When a free-standing (100) slab of antipolar orthorhombic (Pbca) Hf₀.₅Zr₀.₅O₂ with 6 cation layers (indexed on a 10.0 × 5.2 × 5.1 Å cell, Hf and Zr in alternate planes, with 3 H2O taken up on each face per 27 Å² cell) is calculated with HSE06 on r2SCAN+rVV10 geometries (remark: not checked against measurements; some molecules are loosely bound and turn easily; sensitive to the arrangement of H), the abs. face-to-face vacuum-level offset is 0.00 eV.